Rb₃Mo₂Cl₉ (rubidium molybdenum chloride) (space group R3m) by r2SCAN meta-GGA => magnetic moment per atom 0.43 Bohr magnetons per atom